MoCsH2Cl8 in P-1, triclinic
functional: r²SCAN+U+rVV10
conduction-band effective mass: 5.40 m0

ScHgKBr6 in P-31c, trigonal
functional: r²SCAN+rVV10
unsigned quadrupole coupling constant (QCC) of Sc: 1.76 MHz
frequency of the uppermost Sc NQR line: 0.377 MHz
EFG tensor eigenvalue V_zz for Br: -15.7 ×10²¹ V/m²
electric field gradient asymmetry η at the bromine nucleus: 0.59
unsigned quadrupole coupling constant (QCC) of Br: 117 MHz
frequency of the uppermost Br NQR line: 61.8 MHz

Cu2PdSiS4 in I-42m
functional: r2SCAN meta-GGA
ρλ product along the least favorable axis: 51.8 ×10⁻¹⁶ Ω m²

AgNbO3 (silver niobium oxide) in Cmcm, orthorhombic
functional: r²SCAN + SOC
SOC-induced valence-band spin splitting: 0.00 meV
valence-band spin-splitting constant: 0.00 eV Å
conduction-band spin splitting: 0.00 meV
linear spin-splitting coefficient of the conduction band: 0.00 eV Å

K2LaBiTe4 in P2/m
functional: r²SCAN+rVV10
unsigned quadrupole coupling constant (QCC) of Bi: 62.8 MHz
frequency of the uppermost Bi NQR line: 10.1 MHz

PdTi2C in R3m, rhombohedral
functional: r2SCAN meta-GGA
EFG tensor eigenvalue V_zz for Pd: 13.8 ×10²¹ V/m²
electric field gradient asymmetry η at the palladium nucleus: 0.00
unsigned quadrupole coupling constant (QCC) of Pd: 220 MHz
frequency of the uppermost Pd NQR line: 66.0 MHz
EFG tensor eigenvalue V_zz for C: 0.34 ×10²¹ V/m²
electric field gradient asymmetry η at the carbon nucleus: 0.00

GaAg2Se3 in Cc, monoclinic
functional: r²SCAN+rVV10
remark: metallic, and in good metals electrons carry most of the heat
B/G: 6.49
longitudinal speed of sound: 3.51 km s⁻¹
shear sound velocity: 1.25 km s⁻¹
v_m: 1.42 km s⁻¹
Debye temperature: 145 K
κ_min: 0.39 W/m·K

AlAcCaS4 in P21/m, monoclinic
functional: r2SCAN meta-GGA
distance to the convex hull: 48 meV/atom
atomisation energy per atom: 5.05 eV atom⁻¹
crystal density: 4.11 g/cm^3
ΔH_f (incl. SOC): -2.048 eV atom⁻¹

Hf5Co2 in C2/c
functional: r2SCAN meta-GGA
Bader volume averaged over Hf sites: 17.8 Å^3
Bader volume averaged over Co sites: 22.0 Å^3

Hf2Se3 in Cc, monoclinic
functional: r2SCAN meta-GGA
ω_p: 3.02 eV
Fermi velocity v_F (rms): 4.30 ×10⁵ m/s
bulk resistivity × electron mean free path: 23.8 ×10⁻¹⁶ Ω m²
lowest plasma frequency ω_p: 1.16 eV
maximum Drude plasma frequency: 3.70 eV
ρ_0λ along the best axis: 16.6 ×10⁻¹⁶ Ω m²

ZnCs2SiS4 in Fddd, orthorhombic
functional: r²SCAN+rVV10
n(Cs 5p) per atom summed over filled states: 6.0
VBM-referenced center of mass of the occupied Cs 5p partial DOS: -7.74 eV
n(Zn 3d) per atom summed over filled states: 10
VBM-referenced center of mass of the occupied Zn 3d partial DOS: -5.86 eV
n(Si 3p) per atom summed over filled states: 2.2
n(S 3p) per atom summed over filled states: 5.0

Heusler InAu2Gd
functional: r2SCAN meta-GGA
n(In 5s) per atom summed over filled states: 1.3
occupied In 5s band centre relative to E_F: -5.77 eV
n(In 5p) per atom summed over filled states: 2.4
occupied In 5p band centre relative to E_F: -3.00 eV

ScTi2Pt9 in P4/mmm
functional: r2SCAN meta-GGA
calculated band gap E_g: 0.00 eV

Ga2BaTeO6 in C2/c, monoclinic
functional: r2SCAN meta-GGA
n(Te 5s) per atom summed over filled states: 1.4
VBM-referenced center of mass of the occupied Te 5s partial DOS: -8.24 eV
n(Te 5p) per atom summed over filled states: 1.8
VBM-referenced center of mass of the occupied Te 5p partial DOS: -4.58 eV
n(O 2p) per atom summed over filled states: 5.1
VBM-referenced center of mass of the occupied O 2p partial DOS: -2.57 eV

AgNa2F6 in P21/c, monoclinic
functional: r2SCAN meta-GGA
B_0: 20 GPa

AgAl2O6As in C2/c, monoclinic
functional: r2SCAN meta-GGA
EFG tensor eigenvalue V_zz for As: -0.78 ×10²¹ V/m²
electric field gradient asymmetry η at the arsenic nucleus: 0.97
unsigned quadrupole coupling constant (QCC) of As: 5.85 MHz
frequency of the uppermost As NQR line: 3.35 MHz

Cu2MgLaGe2 in P-3m1, trigonal
functional: r2SCAN meta-GGA
EFG tensor eigenvalue V_zz for Ge: 4.89 ×10²¹ V/m²
electric field gradient asymmetry η at the germanium nucleus: 0.00
unsigned quadrupole coupling constant (QCC) of Ge: 23.2 MHz
frequency of the uppermost Ge NQR line: 3.86 MHz

Ir3NbY2 in P63/mmc, hexagonal
functional: r2SCAN meta-GGA
Bader volume averaged over Y sites: 14.4 Å^3
Bader volume averaged over Nb sites: 14.8 Å^3
Bader volume averaged over Ir sites: 23.0 Å^3

Mn3Ta3C in I41md, tetragonal
functional: r2SCAN meta-GGA
closest Ta–C contact distance: 2.17 Å
smallest manganese–manganese separation d_min: 2.40 Å

RuWV2 in P4/mmm, tetragonal
functional: r2SCAN meta-GGA
unscreened Drude plasma frequency ħω_p: 4.73 eV
lowest unscreened intraband plasma energy over electric-field directions: 4.66 eV
energy of the lowest-lying plasmon: 11.90 eV
−ε_1/ε_2 at 633 nm: 0.04
solar absorptance at zero transmittance: 34 %
visible transmittance T_vis at a film thickness of 10 nm: 12 %

Pd4MgSc5 in P4/mmm, tetragonal
functional: r2SCAN meta-GGA
Bader volume averaged over Sc sites: 12.1 Å^3
Bader volume averaged over Mg sites: 22.8 Å^3
Bader volume averaged over Pd sites: 26.7 Å^3

Zn2Ti3N in P4132, cubic
functional: r2SCAN meta-GGA
Ti 3d projected DOS at the Fermi level (states/eV per Ti atom): 1.26
Zn 3d projected DOS at the Fermi level (states/eV per Zn atom): 0.027
N 2p projected DOS at the Fermi level (states/eV per N atom): 0.050

C16H12I2N4 in P21/c, monoclinic
functional: r²SCAN+rVV10
enthalpy of formation: 0.11 eV atom⁻¹

Fe3V2 in I4/mmm, tetragonal
functional: r2SCAN meta-GGA
CIE L*: 76
a* (CIELAB colour): 2
color parameter b*: -3
C* (CIELAB color): 3